Computed values

crystal  symmetry  theory  result
orthorhombic La₂Ir₂Zn  Immm, no. 71  r²SCAN+rVV10  D(E) averaged from about 0.2 eV below to about 0.2 eV above EF 0.636 states/eV per atom
cubic SnSi₇  P-43m, no. 215  PET-MAD-S 1.6 (machine-learned potential)  V/N 21.8 Å3/atom